Calculations on orthorhombic CaSc2S4 (space group Pnma) with DFT-r2SCAN yield a theoretical density of 2.95 g/cc, a decomposition energy ΔEd (compound minus competing phases) of -5 meV per atom and a cohesive energy Ec of 5.41 eV per atom.
Calculations on NiO(OH) (space group Pmn21) with r2SCAN+rVV10 yield a computed band gap of 0.00 eV. In experiments on NiO(OH) (phase not stated), the optical gap is 1.75 eV (approximate, n-type, charged electrode material, optical absorption).
Calculations on Cs2MnBr4F2 (space group C2/m) with r2SCAN+U yield a theoretical density of 3.90 g/cc and a decomposition energy ΔEd (compound minus competing phases) of 72 meV per atom.
With DFT-r2SCAN, we obtain for Sr3RhO6 (space group R-3c) a formation enthalpy of -2.17 eV per atom.
Calculations on Ba3TaSe5 (space group P63/mcm) with DFT-r2SCAN yield a magnetic moment of 0.09 μB per atom.
Calculations on Hf2AsTe2 (space group R-3m) with r2SCAN+rVV10 yield a formation enthalpy of -1.06 eV per atom.
With DFT-r2SCAN, we obtain for monoclinic Pd2F5 (space group C2) a magnetic moment of 0.00 μB per atom.
With DFT-r2SCAN, we obtain for FePtAu (space group P4mm) a formation enthalpy of -0.20 eV per atom.
Calculations on rhombohedral Co3Hf3SbTe3 (space group R3m) with r2SCAN+rVV10 yield an average volume per atom of 21.1 Å^3/atom.
Calculations on Tl4PtS2Cl2 (space group Pbam) with DFT-r2SCAN yield a computed minimum direct band gap of 1.01 eV.
With an optimally tuned hybrid (PBE-based, with a spin-orbit correction), we obtain for Ba2PbTiO6 (space group Fm-3m) a computed band gap indirectness (E_dir − Eg) from the optimally tuned hybrid of 0.06 eV.
Calculations on tetragonal I (space group I4/mmm) with DFT-PBE yield a magnetic moment of 0.00 μB per atom.
Calculations on monoclinic Tl5O4F2 (space group C2/m) with r2SCAN+rVV10 yield a theoretical density of 9.09 g/cc, a cohesive energy Ec of 3.33 eV per atom and a total density of states (TDOS) at EF of 0.145 per eV per atom.
Calculations on orthorhombic NaCaMnO4 (space group Fdd2) with r2SCAN+U yield a theoretical density of 3.16 g/cc and a decomposition energy ΔEd (compound minus competing phases) of 44 meV per atom.
Calculations on cubic ordered InSb0.25As0.75 (space group P-43m) with DFT-HSE06 yield a computed band gap of 0.21 eV.
With DFT-r2SCAN, we obtain for orthorhombic VMo2Si6 (space group C222) a modulus of elasticity in shear of 169.6 GPa and a tensile modulus of 401 GPa.